DFT results

* Ba2Mg3CdSb4 (space group C222): r²SCAN+rVV10 calculated band-gap energy 0.42 eV
* Fe$_6$Li$_3$Ge$_4$ (space group No. 191): r2SCAN meta-GGA calculated band-gap energy 0.00 eV